With PET-MAD corrected by r2SCAN, by classical dynamics, we obtain for the sodium barium hydride NaBaH3 (R-3c) (element: H, temperature: 600, vacancies: 2) a log₁₀ of the hydrogen self-diffusion coefficient (or its upper limit) from molecular dynamics with a DFT-corrected interatomic potential at 600 K with 2% of H sites vacant of -5.37 cm²/s and a logarithm of the hydrogen ion conductivity (or its upper limit) at 600 K with 2% vacancies on the hydrogen sublattice of -0.16 log₁₀ of S/cm. Calculations on Na3NiH5 (Cmcm) with PET-MAD corrected by r2SCAN, by classical dynamics (remark: an upper limit) yield a log₁₀ of the hydrogen self-diffusion coefficient (or its upper limit) from molecular dynamics with a DFT-corrected interatomic potential at 600 K with 2% of H sites vacant of -7.97 cm²/s and a logarithm of the hydrogen ion conductivity (or its upper limit) at 600 K with 2% vacancies on the hydrogen sublattice of -2.82 log₁₀ of S/cm. Calculations on the sodium magnesium iridium hydride NaMgIrH6 (F-43m) with PET-MAD corrected by r2SCAN, by classical dynamics (remark: an upper limit) yield a log₁₀ of the hydrogen self-diffusion coefficient (or its upper limit) from molecular dynamics with a DFT-corrected interatomic potential at 600 K with 2% of H sites vacant of -8.10 cm²/s and a logarithm of the hydrogen ion conductivity (or its upper limit) at 600 K with 2% vacancies on the hydrogen sublattice of -2.77 log₁₀ of S/cm. With PET-MAD corrected by r2SCAN, by classical dynamics, we obtain for the sodium aluminum hydride Na2AlH5 (C2/c) (element: H, temperature: 600, vacancies: 2) (remark: an upper limit) a log₁₀ of the hydrogen self-diffusion coefficient (or its upper limit) from molecular dynamics with a DFT-corrected interatomic potential at 600 K with 2% of H sites vacant of -6.58 cm²/s and a logarithm of the hydrogen ion conductivity (or its upper limit) at 600 K with 2% vacancies on the hydrogen sublattice of -1.38 log₁₀ of S/cm. With PET-MAD corrected by r2SCAN, by classical dynamics, we obtain for the rubidium sodium barium hydride RbNa2BaH5 (Amm2) (element: H, temperature: 600, vacancies: 2) a log₁₀ of the hydrogen self-diffusion coefficient (or its upper limit) from molecular dynamics with a DFT-corrected interatomic potential at 600 K with 2% of H sites vacant of -5.39 cm²/s, a logarithm of the hydrogen ion conductivity (or its upper limit) at 600 K with 2% vacancies on the hydrogen sublattice of -0.21 log₁₀ of S/cm and an Arrhenius barrier E_act for H diffusion at a vacancy fraction of 2% on H sites, by MD with a DFT-corrected force field of 0.36 eV. With PET-MAD corrected by r2SCAN, by classical dynamics, we obtain for Li3AlH6 (R-3) (remark: an upper limit) a log₁₀ of the hydrogen self-diffusion coefficient (or its upper limit) from molecular dynamics with a DFT-corrected interatomic potential at 600 K with 2% of H sites vacant of -7.74 cm²/s and a logarithm of the hydrogen ion conductivity (or its upper limit) at 600 K with 2% vacancies on the hydrogen sublattice of -2.46 log₁₀ of S/cm.